{"formula": "uncovered monoclinic WO3 (001)", "case": "etch step *W + *OH + HF(g) → *W-F + H2O(g) (HF turning OH into H2O; once the site has reacted with 1 HF), periodic surface cell, 1.08 nm² in area", "xc": "r2SCAN+rVV10", "bond length of the newly formed W–F bond in the product state [Å]": 1.90}